DFT results

With GGA-PBEsol, we obtain for O_i× in CdZnS2 (cadmium zinc sulfide) in P3m1, No. 156 (cell size N_atoms = 36) a largest shift of a host atom of 0.503 Å.
With GGA-PBE, we obtain for N_i× in NaLiCr2O4 (sodium lithium chromium oxide) in P-1, No. 2 (cell size N_atoms = 32) a largest shift of a host atom of 1.018 Å.
Calculations on Al_i× in In2AlPAs2 in Cm, No. 8 (cell size N_atoms = 30) with GGA-PBEsol yield a largest shift of a host atom of 0.181 Å.
With GGA-PBE, we obtain for a neutral Ba interstitial in Ba2ZrSnO6 in I4/m (30-atom cell) a largest shift of a host atom of 0.641 Å.
With PBE+D3(BJ), we obtain for a neutral Cu interstitial in Hf4ZrSe9Te in P3m1 (45-atom cell) a largest shift of a host atom of 0.085 Å.
With GGA-PBEsol, we obtain for O_i× in NaV3O8 (sodium trivanadate) in P2_1/m, No. 11 (cell size N_atoms = 48) a largest shift of a host atom of 0.715 Å.
Calculations on P_i× in wurtzite indium monophosphide (cell size N_atoms = 36) with GGA-PBEsol yield a largest shift of a host atom of 1.246 Å.
Calculations on Sn_i× in tetragonal tin(II) oxide (cell size N_atoms = 32) with PBE+D3(BJ) yield a largest shift of a host atom of 0.803 Å.
Calculations on Al_i× in In5AlN6 (indium aluminum nitride) in P3m1, No. 156 (cell size N_atoms = 36) with GGA-PBEsol yield a largest shift of a host atom of 1.925 Å.
Calculations on a neutral Bi interstitial in BaPd2SbBi in Pmm2 (30-atom cell) with GGA-PBE yield a largest shift of a host atom of 2.565 Å.
With GGA-PBEsol, we obtain for Cu_i× in fluorite calcium difluoride (cell size N_atoms = 24) a largest shift of a host atom of 0.087 Å.
With rVV10, we obtain for H_i× in GeS2 (germanium disulphide) in Ibam, No. 72 (-2.4% biaxial strain in the (001) plane, 36-atom supercell) a largest shift of a host atom of 0.241 Å.
With GGA-PBEsol, we obtain for Hg_i× in CdHg2Zn2Te5 (cadmium mercury zinc telluride) in Imm2, No. 44 (cell size N_atoms = 30) a largest shift of a host atom of 0.189 Å.
With GGA-PBEsol, we obtain for O_i× in wurtzite tin monocarbide (cell size N_atoms = 36) a largest shift of a host atom of 0.554 Å.
With PBE+D3(BJ), we obtain for Cu_i× in TaWSSe3 in P3m1, No. 156 (cell size N_atoms = 24) a largest shift of a host atom of 0.119 Å.
Calculations on La_i× in La-Pb compound LaPb3 in P4/mmm, No. 123 (+1% biaxial strain in the (001) plane, 32-atom supercell) with GGA-PBEsol yield a largest shift of a host atom of 0.593 Å.
With r²SCAN, we obtain for P_Se× (4-fold site) in NaPSe2 in C2/m, No. 12 (cell size N_atoms = 32) a largest shift of a host atom of 0.236 Å.
Calculations on O_i× in rutile germanium(IV) oxide (cell size N_atoms = 48) with r²SCAN yield a largest shift of a host atom of 0.587 Å.
Calculations on a neutral vanadium self-interstitial in VNiSi (vanadium nickel silicide) in F-43m, No. 216 (cell size N_atoms = 24) with GGA-PBE yield a largest shift of a host atom of 0.091 Å.
With GGA-PBEsol, we obtain for a neutral N interstitial in Mg3NF3 in Pm-3m (28-atom cell) a largest shift of a host atom of 0.657 Å.
Calculations on a neutral H interstitial in TiTaCo6 in P4/mmm (32-atom cell) with LDA yield a largest shift of a host atom of 0.035 Å.
Calculations on B_i× in ZrBr3 (zirconium(III) bromide) in P6_3/mcm, No. 193 (cell size N_atoms = 24) with PBE+D3(BJ) yield a largest shift of a host atom of 1.055 Å.
Calculations on N_i× in simple cubic germanium (cell size N_atoms = 32) with GGA-PBE yield a largest shift of a host atom of 0.086 Å.
With GGA-PBE, we obtain for B_i× in 2H-gold (cell size N_atoms = 36) a largest shift of a host atom of 0.102 Å.
Calculations on Li_i× in In2Ga2AlP5 (indium gallium aluminum phosphide) in Cm, No. 8 (cell size N_atoms = 30) with GGA-PBEsol yield a largest shift of a host atom of 0.091 Å.
Calculations on V_O× (site 1 of 3) in bilayer iridate Sr3Ir2O7 in Ccce, No. 68 (cell size N_atoms = 48) with r²SCAN yield a largest shift of a host atom of 0.317 Å.
With r²SCAN, we obtain for N_i× in dhcp aluminium (cell size N_atoms = 48) a largest shift of a host atom of 0.142 Å.
With r²SCAN, we obtain for S_i× in hexagonal cadmium monosulfide (cell size N_atoms = 36) a largest shift of a host atom of 1.147 Å.
With GGA-PBEsol, we obtain for Li_i× in Na3SbO3 in I-43m, No. 217 (cell size N_atoms = 28) a largest shift of a host atom of 0.372 Å.
With r²SCAN, we obtain for H_i× in LuSH in P4/nmm, No. 129 (cell size N_atoms = 24) a largest shift of a host atom of 0.126 Å.
Calculations on O_i× in Si7C in Amm2, No. 38 (cell size N_atoms = 32) with r²SCAN yield a largest shift of a host atom of 0.386 Å.
With GGA-PBE, we obtain for B_i× in GaBSb2 in P-4m2, No. 115 (cell size N_atoms = 64) a largest shift of a host atom of 0.777 Å.